Computed values

Pt2TiO6 (platinum titanium oxide) (P42/mnm, #136), (110) surface plane
functional: r2SCAN+U
workfunction: 6.80 eV

SrLa2Al2O7 (strontium lanthanum aluminum oxide) (I4/mmm, #139), temperature: 300, grain: 20
functional: Boltzmann equation in PET-MAD, on a structure that the potential relaxed and DFT didn't
average lattice thermal conductivity at 300 K for a grain size of 20 nm (BTE, machine-learning potential): 4.87 W/(m K)